Computed values

Q: What does r2SCAN on HSE06 geometries give for the Mg–Si complex (Mg_C–Si_C) in diamond (carbon) (charge -1, spin 1/2, about Cs symmetry, nucleus: C with 3 C at 1.45 to 1.53 Å and 1 Mg at 1.83 Å, 2.3 Å from the atom with the most spin) (remark: in a test radical the isotropic part was over 25% off the all-electron value)?
A: The carbon-13 contact hyperfine coupling is 129 MHz and the ¹³C anisotropic hyperfine parameter b (A∥ = a + 2b) is 36.0 MHz.

Q: What does r²SCAN give for a Ga atom (bonded to 4 O; 2.31 Å from the defect) at interstitial H (charge -1; as a hydroxyl; nearest metals Ga at 2.2 Å, Ga at 2.3 Å, In at 2.7 Å, Ga at 3.3 Å and Ga at 3.6 Å) in In-Ga-O in the amorphous phase (In:Ga at. ratio 1:5) (remark: such values missed their lab check; a learned potential made the glass; the structure isn't a minimum in HSE06; it may ionize in a larger cell; metals trap two of the electrons, and in HSE06 such forms are almost never as stable as charge +1)?
A: The ⁷¹Ga quadrupolar coupling constant C_Q is -18.6 MHz and the η (EFG) is 0.61.